In experiments on Zn0.5Fe2.5O4 (alloy, spinel, Fd-3m), the saturation moment per atom is 0.829 μB.
Q: What does RPBE give for Fe5ZnO8 (F-43m) (remark: not the ground state)?
A: The net spin moment is 0.57 μB/atom.

Task: estimate the PBE result for the (001) surface of KMnS2 (C2/c) (4.9 Å film).
Answer: net spin moment 1.00 μB/atom

Q: What does PBEsol give for RuCoSi2 (100) (P2_1, #4) (13.7 Å thick)?
A: The net spin moment is 0.07 μB/atom.

Task: estimate the PBEsol result for MnZn (Pm-3m, #221).
Answer: net spin moment 1.39 μB/atom

Q: What does LDA give for IrCo (11-20) (R-3m, #166) (9.2 Å thick) (remark: doubtful)?
A: The net spin moment is 0.67 μB/atom.

Q: What does PBEsol give for NbV3O8 (C222, #21)?
A: The net spin moment is 0.33 μB/atom.

Task: estimate the LDA result for FeBC (10-10) (P6_3mc, #186) (4.7 Å thick).
Answer: net spin moment 0.80 μB/atom

In the lab, CrTe (P63/mmc) shows a saturation moment per atom of 1.15 μB (NiAs type).
Q: What does revPBE give for NiAs-type CrTe (P63/mmc)?
A: The net spin moment is 1.82 μB/atom.

Q: What does PBEsol give for a (010)-oriented slab of FeSb2 (ca. 13 Å thick, outermost antimony exchanged for phosphorus)?
A: The net spin moment is 0.19 μB/atom.

Q: What does r2SCAN give for AlB2-type CrB2 (P6/mmm, #191)?
A: The net spin moment is 0.64 μB/atom.

Task: estimate the PBEsol result for Co2AgCu (010) (Cm, #8) (5.2 Å thick).
Answer: net spin moment 0.88 μB/atom

Task: estimate the PBE result for CoCu2 (100) (I4/mmm, #139) (4.9 Å thick).
Answer: net spin moment 0.58 μB/atom

Task: estimate the PBEsol result for PtFeNi6 (Fm-3m).
Answer: net spin moment 0.86 μB/atom

Q: What does PBEsol give for the (111) surface of L12 MnZn3 (Pm-3m) (6.6 Å film) (remark: not the ground state)?
A: The net spin moment is 0.92 μB/atom.

Q: What does HSE06 give for TiVTe4 (P2/m, #10)?
A: The net spin moment is 0.26 μB/atom.

Q: What does PBEsol give for the (110) surface of Fe3NiB2 (Fmm2) (5.4 Å film)?
A: The net spin moment is 1.09 μB/atom.

Q: What does LDA give for CoPtAl2 (110) (P4/mmm, #123) (8.5 Å thick)?
A: The net spin moment is 0.00 μB/atom.

Task: estimate the RPBE result for CoPdNi (11-20) (P3m1, #156) (5.2 Å thick).
Answer: net spin moment 0.98 μB/atom

Q: What does PBEsol give for PdNi3 (100) (Pmmn, #59) (6.2 Å thick)?
A: The net spin moment is 0.61 μB/atom.

Q: What does PBE give for MoCrSiGe (001) (P2_1, #4) (4.8 Å thick)?
A: The net spin moment is 0.36 μB/atom.

When FeB (Pnma) is measured, the saturation moment per atom is 0.56 μB (FeB type, bulk magnetic measurements).
Q: What does LDA give for FeB (Pnma)?
A: The net spin moment is 0.58 μB/atom.

Q: What does PBEsol give for Fe2Co (100) (Fmmm, #69) (7.0 Å thick)?
A: The net spin moment is 2.38 μB/atom.

Task: estimate the PBEsol result for B2 CoFe (110) (Pm-3m, #221) (9.9 Å thick).
Answer: net spin moment 2.24 μB/atom

Task: estimate the PBE0 result for MgCoO2 (Pmn2_1, #31) (remark: not the ground state).
Answer: net spin moment 0.75 μB/atom